DFT results

1. rhombohedral AlIn4Sb2As3 (R3m): DFT (r2SCAN) calculated density 5.281 g/cm³, mean nearest-neighbour (NN) spacing 2.655 Å, lattice parameter along the a axis 4.395 Å, c-axis lattice parameter 53.81 Å, average nearest-neighbor distance at the 4-coordinate Sb site 2.731 Å
2. tetragonal Pd6RhCr (P4/mmm), -1% biaxial strain in the (110) plane: DFT (PBEsol) (remark: doubtful) net magnetization 0.00 Bohr magnetons per atom
3. Zr4N2O5 (I4cm): MACE-MPA-0 (machine-learned potential) ΔH_f -2.90 eV/atom
4. GaB2NAs2 (P3m1): DFT (PBEsol) G_H 110.4 GPa, Hill-averaged Young's modulus 263.0 GPa, elastic tensor component C11 312.5 GPa, elastic tensor component C12 62.29 GPa, elastic tensor component C13 46.77 GPa, elastic tensor component C33 343.6 GPa
5. monoclinic ordered RbI1.5Br0.5 (C2/m): DFT (PBEsol) (remark: doubtful) m_h* (harmonic average over directions) 1.370 m_e
6. orthorhombic VNO2F6 (Cmmm): DD-r2SCANH calculated minimum direct band gap 7.830 eV
7. tetragonal Au2MgF12 (P-4m2), at 1 GPa: B3LYP calculated minimum direct band gap 3.512 eV
8. NiSeO3 (Pnma), -1.5% biaxial strain in the (001) plane: DFT (r2SCAN) (remark: not the ground state) volume per atom 10.7 Å3/atom
9. tetragonal Hf2O (P42/mnm): HISS N(E) within ~0.2 eV of E_F 0.288 states/eV per atom
10. orthorhombic In4NP2As (Pmm2): DFT (r2SCAN) N(E) within ~0.2 eV of E_F 0.020 states/eV per atom
11. SnSiO4 (P312), P312 order with 88% unlike pairs: MACE-MPA-0+D3(BJ) (machine-learned potential) volume per atom 19.1 Å3/atom
12. LiRhSe2 (P-3m1), at 16 GPa: WC calculated VBM–CBM gap 0.00 eV
13. tetragonal CrLi2RbO4 (I-42m), spins alternating (101) planes: vdW-DF-cx largest local spin magnetic moment μ_spin 0.849 μB
14. cubic MgCo2Si (Fm-3m): BEEF-vdW N(E) within ~0.2 eV of E_F 0.584 states/eV per atom, average v_F 2.589 10⁵ m/s, G_H 87.92 GPa, Hill-averaged Young's modulus 223.8 GPa, elastic tensor component C11 257.8 GPa, elastic tensor component C12 117.0 GPa
15. orthorhombic Hf2MgO5 (Cmcm): MS2 (remark: doubtful) effective mass of electrons 0.48 m_e
16. monoclinic Al2Te2S3 (C2/m): r2SCAN+D3(BJ) (remark: doubtful) effective mass of electrons 0.61 m_e
17. monoclinic MgSnPb2Te4 (C2/m): DFT (PBEsol) ΔH_f -0.46 eV/atom
18. cubic AuCr3 (Pm-3n), on the lattice of V3Au: hybrid DFT (HSE06) net magnetization 2.23 Bohr magnetons per atom
19. triclinic CdMgGe2As4 (P1): DFT (r2SCAN) ΔH_f -0.26 eV/atom
20. Zr9Pd11 (I4/m), at 4 GPa: DFT (PBEsol) volume per atom 17.5 Å3/atom
21. monoclinic SnGa2GeO7 (Cm), on the lattice of In2SnGeO7: hybrid DFT (HSE06) calculated VBM–CBM gap 2.75 eV
22. Fe10SnPb (C2/m): DFT (r2SCAN) N(E) within ~0.4 eV of E_F 0.615 states/eV per atom, spin polarisation in the vicinity of the Fermi level -47.77 %, largest local spin magnetic moment μ_spin 2.885 μB
23. orthorhombic AlSeCl (Pmmn): DFT (LDA) (remark: doubtful: it includes the strain energy of another functional's geometry) ΔH_f -1.22 eV/atom
24. spinel ZnGa2O4 (Fd-3m), -0.8% uniaxial strain along [001]: PET-OMAD-S (machine-learned potential) strain energy per atom 0.313 meV atom⁻¹, uniaxial stress σ (positive in tension) -1.198 GPa